Calculated properties

| compound | symmetry | case | theory | remark | result | experimental value |
|---|---|---|---|---|---|---|
| monoclinic indium vanadate | C2/m | Te_In (site 1 of 2), Te doping level: 25% | HISS | - | computed largest E_g near the Fermi energy 2.219 eV; computed energy gap between occupied and unoccupied states 2.219 eV; total spin magnetic moment of the cell 1 μB; largest local magnetic moment (spin contribution) 0.176 μB | - |
| orthorhombic CdHg2Zn2Se5 | Imm2 | (0 1 0) face, film thickness 6.3 Å | DFT-r2SCAN | - | ionisation energy 5.50 eV | - |
| monoclinic W3MoSe3Te5 | Cm | V_Se× (site 2 of 3), 24-atom simulation cell, with respect to the elemental phases | r2SCAN-L | doubtful: it includes the strain energy of another functional's geometry | defect formation energy 3.08 eV | - |
| YbIr2 | Fd-3m | neutral Yb-on-Ir antisite, 24-atom cell, Ir-rich | DFT-r2SCAN | - | defect formation energy 3.07 eV | - |
| tetragonal Nb4WGe3 | I4/mcm | - | DFT-r2SCAN | - | lattice constant a 10.10 Å; lattice parameter c 5.119 Å; mass density 9.835 g/cm³; average nearest-neighbor distance 2.646 Å; closest atom–atom distance 2.560 Å | - |
| SrRh4P3 | P4/mmm | neutral Rh vacancy, 32-atom cell, from the pure elements | DFT-r2SCAN | - | defect formation energy 2.07 eV | - |
| tetragonal calcium silicon nitride (CaSiN2) | I-42d | Sb_Si, substituted fraction x = 1/16 | DFT-HSE06 | - | computed largest E_g near the Fermi energy 3.141 eV; computed energy gap between occupied and unoccupied states 1.014 eV; total spin magnetic moment of the cell 1 μB; largest local magnetic moment (spin contribution) 0.125 μB | undoped CaSiN2 (orthorhombic, Pbca): optical gap 4.16 eV (approximate value, diffuse reflection spectrum) |
| MgYGe | I4/mmm | Al substituting for Ge, 1 in 10 | r2SCAN+SOC | doubtful: it includes the strain energy of another functional's geometry | energy of substitution 1.60 eV | - |
| cubic Cs2MnBr6 | Fm-3m | - | TASK | - | largest local magnetic moment (spin contribution) 3.624 μB | - |
| tetragonal TiNb2 | I4/mmm | - | r2SCAN+SOC | - | density of states within about 0.2 eV of the Fermi energy 1.744 states/eV per atom; mean Fermi speed 3.212 10⁵ m/s | - |
| orthorhombic CrIr2Rh | Amm2 | H_i×, 32-site supercell | DFT-r2SCAN | - | maximum atomic displacement in the host lattice 0.061 Å | - |
| monoclinic AgGaSTe | Cc | - | r2SCANh | - | computed largest E_g near the Fermi energy 1.665 eV; computed energy gap between occupied and unoccupied states 1.665 eV | - |